First-principles data

gas-phase reaction Zn(NEt2)2 → ZnH(NEt2) + EtN=CHMe by transition-state theory on PBE0-D3(BJ) (remark: not checked against measurements) -> log10 of the high-pressure-limit rate constant in s⁻¹ at 200 °C -6.2, log10 of the high-pressure-limit rate constant in s⁻¹ at 300 °C -2.7, log10 of the high-pressure-limit rate constant in s⁻¹ at 400 °C -0.2